| Crystal | Symmetry | Case | Functional | Remark | Result |
|---|---|---|---|---|---|
| TaMoNiAl | F-43m | - | HSE06 | doubtful: it includes the strain energy of another functional's geometry | ΔH_f -0.19 eV per atom |
| Bi2S3Sb2Te3 | - | Zr atom occupying a Bi lattice site (Zr_Bi) in a sheet, 1 in 4 | PBEsol | - | substitution energy -2.33 eV |
| WCo2Ni intermetallic | I-4m2 | (100) facet, 7.1 Å film | PBEsol+DMFT | - | largest persistent d-electron local moment in the paramagnet 1.356 μB; highest instantaneous on-site magnetic moment of the d electrons 1.789 μB; quasiparticle mass renormalization 2.465 |
| Hf2ZrAgN (hafnium zirconium silver nitride) | P4/mmm | neutral Hf-on-Zr antisite (Hf_Zr), 30-atom cell, from the pure elements | PBEsol | - | energy of formation 0.09 eV |